Computed values

Ir2TaLi (Fm-3m), temperature: 300, doping: 20
functional: r²SCAN
n-type Nv*K* at room temperature and a carrier density of 10²⁰ cm⁻³: 13.6
Nv*K* for holes (p = 10²⁰ cm⁻³, T = 300 K): 8.6

AlAuK2As2 (P4_2/m), temperature: 300, doping: 20
functional: r²SCAN
n-type Nv*K* at room temperature and a carrier density of 10²⁰ cm⁻³: 4.0
thermoelectric power factor (PF) anisotropy ratio, best/worst axis, with electron doping optimized for the best axis (T = 300 K): 1.1
Nv*K* for holes (p = 10²⁰ cm⁻³, T = 300 K): 1.2
p-type power factor anisotropy at room temperature (best-axis peak over worst-axis value at the same doping): 4.3

SrCuAs (P63/mmc), temperature: 300, doping: 20
functional: r²SCAN
n-type Nv*K* at room temperature and a carrier density of 10²⁰ cm⁻³: 4.5
thermoelectric power factor (PF) anisotropy ratio, best/worst axis, with electron doping optimized for the best axis (T = 300 K): 2.9
Nv*K* for holes (p = 10²⁰ cm⁻³, T = 300 K): 2.4
p-type power factor anisotropy at room temperature (best-axis peak over worst-axis value at the same doping): 6.6
two-signed Seebeck coefficient at room temperature: -53 μV K⁻¹

Ba2RaSb2 (P-3m1), temperature: 300, doping: 20
functional: r²SCAN
n-type Nv*K* at room temperature and a carrier density of 10²⁰ cm⁻³: 1.7
thermoelectric power factor (PF) anisotropy ratio, best/worst axis, with electron doping optimized for the best axis (T = 300 K): 1.1
Nv*K* for holes (p = 10²⁰ cm⁻³, T = 300 K): 1.3
p-type power factor anisotropy at room temperature (best-axis peak over worst-axis value at the same doping): 9.0

Au2AgKSe2 (C2/m), temperature: 300, doping: 20
functional: r²SCAN
n-type Nv*K* at room temperature and a carrier density of 10²⁰ cm⁻³: 1.1
thermoelectric power factor (PF) anisotropy ratio, best/worst axis, with electron doping optimized for the best axis (T = 300 K): 4.7
Nv*K* for holes (p = 10²⁰ cm⁻³, T = 300 K): 1.1
p-type power factor anisotropy at room temperature (best-axis peak over worst-axis value at the same doping): 17.4

Cs2SrPbSn3 (P21/m), temperature: 300, doping: 20
functional: r²SCAN
n-type Nv*K* at room temperature and a carrier density of 10²⁰ cm⁻³: 4.0
thermoelectric power factor (PF) anisotropy ratio, best/worst axis, with electron doping optimized for the best axis (T = 300 K): 6.2
Nv*K* for holes (p = 10²⁰ cm⁻³, T = 300 K): 3.2
p-type power factor anisotropy at room temperature (best-axis peak over worst-axis value at the same doping): 190.4